Simulation summary

- Ni3Co5Nb3 (Cm, no. 8): DFT-PBE average volume per atom 12.5 A^3/atom